Simulation summary

According to LDA, elemental manganese (No. 225) has an elastic constant C$_{44}$ of 199.2 GPa, a polycrystalline Poisson's ratio ν (Hill average) of 0.313, a v$_L$ (polycrystal) of 7.760 km s⁻¹, a polycrystalline transverse sound velocity of 4.046 km s⁻¹ and a Debye temperature derived from elastic moduli of 624.0 K. When Mn (A12, I-43m) is measured, the longitudinal speed of sound is 5560 m/s, or 5.56 km/s. When Mn (I-43m) is measured, the Debye temperature is 400 K (moderate-temperature value). When Mn (complex cubic, I-43m) is measured, the transverse speed of sound is 3332 m/s (polycrystal). When Mn (cubic) is measured, the Poisson's ratio is 0.24.
According to PBEsol, LaScAl$_2$O$_6$ (No. 155) (at 7.5 GPa) has a volume per atom of 9.8 Å³/atom.
According to r²SCAN, vacancy-ordered double perovskite cesium hexachlorostannate(IV) (No. 225) has a lowest zone-center optical phonon frequency (negative if imaginary) of 50.62 cm-1.
At the PBE+U level, PbCoTaO$_5$ (No. 15) shows a net magnetic moment μ of 0.00 μ_B/atom.
According to LDA, ordered PbGe$_{0.5}$Si$_{0.5}$ (No. 160) has a formation enthalpy of 0.24 eV atom⁻¹.
At the r²SCAN level, Na$_2$VO$_3$F (No. 62) shows a net magnetic moment μ of 0.00 μ_B/atom.
At the PET-OMat-S (machine-learned potential) level, yttrium orthoniobate (No. 65) shows a lowest zone-center optical phonon frequency (negative if imaginary) of -219.0 cm-1.
According to GLLB-SC, Cu$_3$VSe$_2$S$_2$ (No. 35) (+2.4% biaxial strain in the (010) plane) has an electron effective mass of 1.63 m_e.